DFT results

formula  system  theory  remark  shortest adsorbate–surface O–Al distance (O of the adsorbate, Al of the surface) [Å]  net Bader charge of the adsorbed molecule [e]
a-Al2O3 (F coverage: 7.2 nm⁻²)  tricarbonyl(2,3-dimethylbutadiene)ruthenium adsorbed, in-plane cell area 1.11 nm²  r2SCAN+rVV10  one patch of a glass that a learned potential made; the slab has a lower form  1.98  0.02